Calculated properties

Calculations on triclinic C₁₄H₄S₁₂ (P1̄, No. 2) (uniaxial [010] strain of +3%, laterally clamped) with rVV10 (remark: doubtful) yield a reciprocal of the direction-averaged inverse hole effective mass of 1.336 m₀. With r2SCAN, we obtain for cubic MnIr₂Ge (Fm3̄m, No. 225) a formation energy of -0.33 eV atom⁻¹. With r2SCAN, we obtain for NbRu2Ni (P4/mmm) (-3.6% biaxial strain in the (100) plane) an average DOS within approximately ±0.2 eV of the Fermi level of 0.786 states/eV per atom, an average band velocity magnitude at E_F of 4.464 10⁵ m/s, an E(ε) − E(0) of 52.61 meV per atom and an average in-plane stress (σ_xx + σ_yy)/2 (tensile > 0) of -17.65 GPa. With LDA (VWN), we obtain for NaCl-type PuBi a net spin moment of 2.53 μB per atom. With LDA, we obtain for RuF2Cl2 (Cmmm) (remark: not the ground state) a highest spin magnetic moment among all atomic sites of 0.898 μ_B. With PBEsol, we obtain for monoclinic CsBiF₄ (C2, No. 5) a formation energy of -2.55 eV atom⁻¹. With PBEsol, we obtain for monoclinic RuPd₅ (C2/m, No. 12) (+1.6% [100] uniaxial strain) a volume per atom of 14.4 Å3/atom. Calculations on YbPd3B2 (P6/mmm) with PBEsol yield a volume per atom of 13.3 Å3/atom.